Computed values

When Mo4CuAl3 in P3m1 is calculated with EAM (force field) (remark: without LO-TO splitting), the highest zone-center phonon is 262 cm⁻¹.
When HfVSe3Te in P3m1 (on the lattice of HfSnSe3Te) is calculated with r2SCAN+D3(BJ) (remark: without LO-TO splitting), the highest zone-center phonon is 206 cm⁻¹.
We ran vdW-DF-cx on LiVCoAl in F-43m (-2.4% biaxial strain in the (001) plane) (remark: without LO-TO splitting) and found that its highest zone-center phonon is 520 cm⁻¹.
When ordered Mg0.25Hg0.25Zn0.5Te in P3m1 (-3% biaxial strain in the (0001) plane, other dimensions held) is calculated with PET-OMat-S (machine-learned potential) (remark: without LO-TO splitting), the highest zone-center phonon is 285 cm⁻¹.
When Pb2AsI in R-3m is calculated with r²SCAN (remark: without LO-TO splitting), the highest zone-center phonon is 137 cm⁻¹.
When Co2ZrGe2 in I4/mmm (-1.6% biaxial strain in the (110) plane) is calculated with r²SCAN (remark: without LO-TO splitting), the highest zone-center phonon is 349 cm⁻¹.
We ran PBEsol on B2NP in P3m1 (+2% biaxial strain in the (10-10) plane) (remark: without LO-TO splitting) and found that its highest zone-center phonon is 916 cm⁻¹.
When MnNiO2 in Cmmm (at 8 GPa) is calculated with rigid-ion Morse (force field) (remark: without LO-TO splitting), the highest zone-center phonon is 733 cm⁻¹.
When BaMnO2 in Cmcm (on the lattice of BaCuO2) is calculated with MACE-MPA-0 (machine-learned potential) (remark: without LO-TO splitting), the highest zone-center phonon is 534 cm⁻¹.
When Sr2AgAuO4 in C2/m (+1% biaxial strain in the (100) plane, other dimensions held) is calculated with PBEsol (remark: without LO-TO splitting), the highest zone-center phonon is 551 cm⁻¹.
When LaNi4Zn in Cmmm is calculated with MACE-MPA-0 (machine-learned potential) (remark: without LO-TO splitting), the highest zone-center phonon is 249 cm⁻¹.
When matlockite-type BaFCl is calculated with PET-MAD-S 1.6 (machine-learned potential) (remark: without LO-TO splitting), the highest zone-center phonon is 278 cm⁻¹.
We ran r²SCAN on Hf2TaInC in P4/mmm (remark: without LO-TO splitting) and found that its highest zone-center phonon is 672 cm⁻¹.
We ran r²SCAN on Sr5TeSe4 in I4/mmm (at 1 GPa) (remark: without LO-TO splitting) and found that its highest zone-center phonon is 184 cm⁻¹.
When Ti2Sn in I4/mmm (+3.6% shear strain between [001] and [100]) is calculated with r²SCAN (remark: without LO-TO splitting), the highest zone-center phonon is 273 cm⁻¹.
We ran PET-OMat-S (machine-learned potential) on NaCu2AsTe4 in I-42m (remark: without LO-TO splitting) and found that its highest zone-center phonon is 192 cm⁻¹.